At the PBEsol level, tetragonal PbZrBa₂O₆ (space group P4/mmm, No. 123) (+1.5% [001] uniaxial strain) shows an average Poisson strain of -0.312 %.
According to PBEsol, rhombohedral Ta₃Hf₂C₅ (space group R-3m, No. 166) (+1% [1-100] uniaxial strain) has an average Poisson strain of -0.215 %.